* Pt₆Si₂Ge (space group P6̄): GGA-PBEsol (remark: doubtful: the cell and its end members may not have kept one structure) ΔH_mix relative to Pt₂Ge (P6̄2m) and Pt₂Si (P6̄2m) -8.582 meV per atom
* Pt₆SiGe₂ (space group P6̄): rSCAN (remark: doubtful: it includes the strain energy of another functional's geometry) ΔH_mix relative to Pt₂Ge (P6̄2m) and Pt₂Si (P6̄2m) 3.524 meV per atom